r2SCAN on HSE06 geometries run on monoclinic hafnium(IV) oxide, La_Hf–C_O center, charge -2, spin 1/2, on the O site with 4 Hf at a mean 2.20 Å, about C1 symmetry, nucleus: O with 4 Hf at 2.09 to 2.34 Å, 2.65 Å from the atom with the most spin (remark: in a test radical the isotropic part was over 25% off the all-electron value) finished: ¹⁷O Fermi contact term = -21.1 MHz, ¹⁷O dipolar hyperfine coupling T (A∥ = a_iso + 2T) = -5.01 MHz
harmonic transition-state theory on r2SCAN+rVV10//rev-vdW-DF2 run on reaction TiCpCl3* → Ti(cyclo[CCHCHCHCH])Cl3* + H* on Al-terminated Al3Ti(110) precovered with 2.9 CH3CH(CH2)CH3 per nm², slab cell with a surface area of 1.4 nm² (remark: the same calculation in rev-vdW-DF2 missed its lab check on clean surfaces' barriers; the layer rearranges into a higher form than its reference, and a lower one may exist; the search may have missed a lower arrangement of the layer; any barrier to entering the layer is left out; may be too fast, as any rise to the separated fragments isn't counted) finished: log₁₀ of the reaction probability per gas-surface collision at 300 °C, without blocking by the layer = -4.4
HSE06 ΔSCF on r2SCAN geometries run on zinc blende gallium monophosphide in F-43m, Zn_Ga–Si_Ga center, charge 0, atom: P with 1 Si at 2.26 Å, 2 Ga at 2.38 Å and 1 Zn at 2.39 Å, 2.3 Å from the defect (remark: such values missed their lab check, which had only other elements; one k-point can split like atoms by about 0.3 eV) finished: P 2p core-level shift relative to the perfect crystal = 0.12 eV
LAK on r2SCAN geometries run on amorphous In-Zn oxide (In:Zn = 1:5), O atom (bonded to 1 In and 3 Zn; 3.46 Å from the defect) at interstitial H (charge +1; as a hydroxyl; nearest metals Zn at 2.3 Å, Zn at 2.4 Å, Zn at 2.8 Å, Zn at 2.8 Å and Zn at 2.8 Å) (remark: such values missed their lab check; a learned potential made the glass) finished: ¹⁷O C_Q = 1.39 MHz
DFT-r2SCAN run on 2H-tungsten(IV) selenide, N_Se–N_Se center, 2H polytype, at the measured lattice, charge 0, Cs symmetry, local vibrational mode: the 6th highest of 8 finished: vibrational frequency in the harmonic approximation = 535 cm^-1, harmonic LVM frequency (defect nitrogen pair as ¹⁵N¹⁵N instead of ¹⁴N¹⁴N) = 518 cm^-1
ωB97X-D3(BJ) run on gas-phase protolysis ScCp2Cl + N2H4 → Sc(NH2NH)CpCl + CpH finished: r(Sc–C) of the reacting bond in the first reactant = 2.44 angstrom, MBO(Sc–C) for the reacting bond in the first reactant = 1.82, Hirshfeld stockholder charge of the first reactant's scandium atom = 0.44 e, separation between the H and N atoms of the second reactant's reacting bond = 1.02 angstrom, Mayer bond order in reactant 2 of the H–N bond involved in the reaction = 0.99
ωB97M-V/SMD//B3LYP-D4 run on Si–N bond cleavage in Si(CH3)(NH2)2-NHSiH3 (a cluster model of SiCN) by aqueous F⁻ in the presence of NH4⁺, 3 extra explicit H2O, [preassociated etchant] = 1 M, associative mechanism (remark: this method missed its lab check; probably overstates the barrier, as another protonated group would leave first; ωB97M-V's Si-N barriers are far below those from measured etch rates) finished: ΔG‡(25 °C, largest rise from reactants or any earlier minimum) = 65.0 kJ/mol, log10 of the pseudo-first-order Eyring rate constant per bond in s⁻¹ at 25 °C and 1 mol/L preassociated etchant = 1.4
transition-state theory on RPBE with r2SCAN+rVV10's prefactor run on Mn adatom on Re(0001) (remark: the same calculation in r2SCAN+rVV10 missed its lab check on barriers) finished: surface-diffusion hop rate per path, lowest-barrier direction, 25 °C = 5e+10 s⁻¹
B2GP-PLYP-D3(BJ)//ωB97X-D3(BJ) run on gas-phase dissociative ionization e⁻ + As(NMe2)3 → As(NMe2)2 + NMe2⁺ (rearranged) + 2 e⁻ (remark: not checked against measurements) finished: thermochemical threshold at 0 K = 8.18 eV
DFT-HSE06 run on rock salt lead monoselenide, F_i center finished: distance between F and its nearest neighbor Pb in the -1 charge state = 2.51 angstrom
LAK on r2SCAN geometries run on non-crystalline In–Ga–Zn oxide with [In]:[Ga]:[Zn] = 10:1:1, In atom (bonded to 6 O; 2.89 Å from the defect) at interstitial H (charge +1; as a hydroxyl; nearest metals In at 2.8 Å, In at 2.9 Å, In at 2.9 Å, In at 3.0 Å and In at 3.0 Å) (remark: such values missed their lab check, which had only other elements; a learned potential made the glass; includes a lasting rearrangement of the glass) finished: ¹¹⁵In C_Q = 129 MHz
CCSD(T)//ωB97X-D3(BJ) run on gas-phase dissociative electron attachment e⁻ + BMe2(NHtBu) → BMe2 + NHtBu⁻ (remark: not checked against measurements) finished: thermochemical threshold at 0 K = 4.73 eV
LAK on r2SCAN geometries run on amorphous indium zinc oxide with an atomic In:Zn ratio of 5:1, O atom (bonded to 4 In; 2.95 Å from the defect) at an O vacancy holding one H (charge +1; as H on metal; the missing O was bonded to 3 In; nearest metals In at 2.0 Å, In at 2.3 Å, In at 2.3 Å, Zn at 3.0 Å and In at 3.4 Å) (remark: such values missed their lab check; a learned potential made the glass) finished: ¹⁷O C_Q = -2.15 MHz
PBEsol ΔSCF on r2SCAN+rVV10 geometries run on hydroxylated anatase TiO2(001) slab with 4.7 terminally bound OH per nm² of surface, N atom (bonded to 2 C, and to Ti of the surface) of intact adsorbed pyridine, at a coverage of 0.78/nm² (remark: not checked against measurements; the real surface's full reconstruction is left out) finished: core-level binding-energy shift of N 1s with respect to N bonded to 2 C in pyridine vapor = 0.36 eV
DFT-PBEsol run on α-cristobalite SiO2(101) with 4.9 single silanols per nm², band of the Hf-Cl stretch of Cl bonded to Hf (the higher in wavenumber of 2 such; one mode per cell) at the reacting site after the step Si-O-H* + HfCl4 → Si-O-HfCl3* + HCl (earlier: SiCl4 binds at O-H and loses Cl as HCl, then H2O replaces the grafted group's Cl with OH, releasing HCl (three times)), 1.6 nm² cell (remark: not checked against measurements; the product may have lower forms; less sure, as it couples to atoms that were held) finished: IR intensity per cell with the field normal to the surface = 27 km/mol
BEEF-vdW on rev-vdW-DF2 geometries run on (111) face of bare palladium, ordered monolayer of the carboxylic acid C9H18O2 (R-COOH → RCOO* + ½ H2, R = octyl), 5.09 molecules/nm², 1 per cell (remark: not checked against measurements; r2SCAN+rVV10's magnetism here may be an artefact) finished: monolayer formation energy per molecule from the uncoated substrate and the vapor (negative values favorable) = -0.36 eV, work function of the surface without the monolayer = 5.48 eV
DFT-r2SCAN run on carborundum in F-43m, O substituting for C at the Si core of the Lomer edge dislocation, Burgers vector 1/2⟨110⟩, line along ⟨110⟩, glide plane (001), core structure: 5/7 ring, one defect per 12.3 Å of line (remark: not checked against measurements; the crystal between the cell's cores is strongly sheared) finished: (+2/+1) transition level above the bulk valence band maximum for the defect at the dislocation core = 1.16 eV, (+1/0) transition level above the bulk valence band maximum for the defect at the dislocation core = 1.43 eV, Fermi level above the bulk VBM at which the defect in the bulk changes between charge states +2 and +1 = 1.43 eV, Fermi level above the bulk VBM at which the defect in the bulk changes between charge states +1 and 0 = 1.69 eV
RPBE on rescaled rev-vdW-DF2 geometries run on Ag in place of one Ru atom 4.2 Å below the Al/Ru-terminated RuAl(110) surface (remark: the same calculation in rev-vdW-DF2 missed its lab check on pure metals) finished: E_sub (Ag replacing Ru, solid Ag and Ru as references) = 0.74 eV
DD-PBE0 on HSE06 geometries run on α-aluminum(III) oxide in R-3c, Hf_Al–Ca_Al center, q = +2, S = 1, approximate C1 symmetry finished: integrated spin density summed over all Al sites = -0.04 electrons, integrated spin density summed over all Ca sites = 0.03 electrons, integrated spin density summed over all Hf sites = 0.00 electrons, integrated spin density summed over all O sites = 2.01 electrons
HSE06 + one-dimensional multiphonon theory run on HfZrO4 in Pc, vacancy of O next to a vacancy of O, on the O site with 2 Hf + 1 Zr neighbours at a mean 2.11 Å and the O site with 2 Hf + 2 Zr neighbours at a mean 2.19 Å, net spin 1 μB at charge -1 and 0 μB at charge -2, in a metastable form at charge -1 (remark: one charge is never the lowest (negative U); such values missed their lab check badly, and real capture can be far faster) finished: electron trapping cross-section at 300 K, direct multiphonon mechanism, trap charge -1 before capture = 1.1e-15 cm², electron trapping cross-section at 150 K, direct multiphonon mechanism, trap charge -1 before capture = 3.6e-16 cm², electron trapping cross-section at 450 K, direct multiphonon mechanism, trap charge -1 before capture = 1.7e-15 cm², electron capture coefficient C_n at 300 K by direct multiphonon capture, initial charge state -1 = 9.6e-09 cm³/s, thermal activation energy of σ_n near 300 K, electron capture at q = -1 = 0.03 eV
DFT-r2SCAN run on Ni2Al3 in P-3m1, (01-12) surface, D513 structure, 15.9 Å slab, relaxed in the 1×1 cell, cut between atomic planes 1.83 Å apart, with Ni and Al outermost on both sides, for the Al atom 0.31 Å below the outermost atom (remark: the indices depend on the axes' setting, which may be turned 180° about c from the usual one) finished: outward displacement from the ideal bulk position = -0.07 angstrom, in-plane displacement from the bulk position = 0.19 angstrom, net Bader charge = 1.24 e, shortest Al-Ni interatomic distance = 2.447 angstrom
DFT-r2SCAN run on InGaZnO4 in a low-density amorphous state at 5.53 g/cm³, O atom (bonded to 1 Ga and 2 Zn; 3.67 Å from the defect) at interstitial H (charge +1; as a hydroxyl; nearest metals Ga at 2.3 Å, Zn at 2.3 Å, Zn at 2.7 Å, Ga at 2.8 Å and In at 3.0 Å) (remark: not checked against measurements; a learned potential made the glass; without the cell's charged background, about 0.2 eV higher per unit of positive charge; with the core hole its sign may differ) finished: initial-state O 1s core-level binding energy shift relative to the O average in the defect-free film = 0.30 eV, change in the atom's initial-state O 1s binding energy on introducing the defect = 0.73 eV
DFT-HSE06 run on MgO in Fm-3m, F on O's site next to Ti on Mg's site, charge +1, spin 1, about C4v symmetry, nucleus: O with 5 Mg at 2.05 to 2.11 Å and 1 Ti at 2.16 Å, 2.16 Å from the atom with the most spin finished: ¹⁷O Fermi contact term = 1.20 MHz, ¹⁷O dipolar hyperfine coupling T (A∥ = a_iso + 2T) = 1.91 MHz, electric quadrupole interaction constant eQV_zz/h of O-17 = -0.45 MHz, EFG asymmetry (V_xx − V_yy)/V_zz = 0.00, atomic spin population (Voronoi partitioning) = 0.058 electrons, p-orbital spin population in the atom's PAW sphere = 0.018 electrons
r2SCAN+rVV10 run on lone magnesium adatom on suspended monolayer 1H-MoTe2 with one oxygen dopant replacing an Te atom of the upper face, relaxed adsorption configuration, approached from below finished: QTAIM charge of Mg = 0.51 e, Hirshfeld magnetic moment of Mg = 0.00 μ_B, total magnetic moment = 0.0 μ_B, nearest-neighbour Mg–Te distance = 3.22 angstrom
DFT-r2SCAN run on zinc blende gallium monoarsenide, H_i–S_As center, charge state 0 (remark: such values missed their lab check, which had only other elements; one k-point can split like atoms by about 0.3 eV) finished: Ga 2p E_B(defective) − E_B(pristine) in the initial-state picture for an atom 0.9 Å from the defect centre = -0.78 eV, Ga 2p BE(defective) − BE(pristine), initial state only, 3-atom mean for the lower-valued of 2 kinds of site at 4.0 Å from the defect centre = -0.13 eV, initial-state Ga 2p core-level binding energy shift relative to the pristine crystal, averaged over 3 atoms at 4.0 Å from the defect center (higher value of 2 inequivalent site types at that distance) = 0.36 eV
DFT-PBEsol run on Ge(100)-(2×1), with one OH and one H on each dimer, and every OH on the same side of the row, band of the Ge-O stretch of OH bonded to Ge (3 modes per cell) at the reacting site after the step O-H* + SiMe3(NMe2) → O-SiMe3* + HNMe2, 1.3 nm² cell (remark: not checked against measurements; the product may have lower forms) finished: IR intensity per cell with the field normal to the surface = 38 km/mol
ωB97X-D3(BJ) run on transition state of the gas-phase ligand exchange Sc(N(CH3)2)3 + Si2H6 → ScH(N(CH3)2)2 + CH3N(CH3)SiH2SiH3, on the singlet potential energy surface finished: imaginary frequency ν‡ (absolute value) = 77 cm^-1, r(Sc–Si) for the extra bond linking the two reactants = 2.88 angstrom, MBO of the extra Sc–Si bond between the two reactants = 0.23, sum of Hirshfeld atomic charges Σq over the fragment from reactant 1 = 0.03 e
DFT-HSE06 run on polar orthorhombic (Pca21) HfO2 with Mg on 3.12% of the cation sites, compensating vacancies on 1.56% of the O sites and uncompensated vacancies on 3.12% of the O sites, stress-free, one quasi-random Hf31MgO61 cell (remark: not checked against measurements) finished: computed band gap E_g (counting any defect levels) = 2.53 eV
TASK run on As vacancy with added NH near the interface of Al2O3 on cation-terminated In0.5Ga0.5As(001), d = 2.0 Å into In0.5Ga0.5As, measured from interface 1 (Al2O3 on the upper, cation-terminated (001) face of In0.5Ga0.5As) (remark: one site in one model; a metastable level in HSE06; the same calculation in HSE06 missed its lab check) finished: defect transition level (0/-1) above E_V of In0.5Ga0.5As = 0.57 eV
DFT-r2SCAN run on ZrSiO4 in I41/amd, F on O's site next to P on Si's site, charge 0 finished: Si Bader charge (one atom, 3.6 Å from the defect center) = 3.14 e, O Bader charge (one atom, 3.7 Å from the defect center) = -1.44 e, mean Bader charge per atom for 3 O atoms lying 3.8 Å from the defect center = -1.47 e, mean Bader charge per atom for 2 O atoms lying 5.3 Å from the defect center = -1.46 e, Zr Bader charge (one atom, 5.8 Å from the defect center) = 2.74 e
r2SCAN+rVV10 run on mono-F-terminated Si(100)-(2×1) (one F bonded to each dimer atom), etch step Br(g) → Br (on its neighbour Si), with the surface's Si-Si parted (the first reaction of Br• near the Si-Si dimer bond of (*Si)2(*SiF)SiF), 1.18 nm² slab cell (remark: its electronic state is in doubt; other bonds change too; the etchant has already bound at the start; the saddle may be that of another motion; without the halogen atom's spin-orbit coupling) finished: ZPE correction to the transition-state energy (vs. separated reactants) = 0.00 eV
r2SCAN+rVV10 run on hydroxylated (0001) surface of wurtzite-type ZnO, bearing 5.6 bridging OH groups per square nanometre, reaction O-H* + AlMe2(OiPr) → O-AlMe(OiPr)* + CH4 (first ligand exchange), in-plane supercell area 1.08 nm² (remark: not checked against measurements; the polar slab has an unscreened field) finished: pre-reaction adsorption energy, negative when bound = -3.06 eV, overall reaction energy, from separated reactants to separated products = -3.54 eV, ΔE_rxn from the separated reactants to the separated products, at the most favourable site found = -3.97 eV, reaction energy to the adsorbed product state, referenced to the separated reactants, before desorption = -3.83 eV, E_des of the gaseous product = 0.29 eV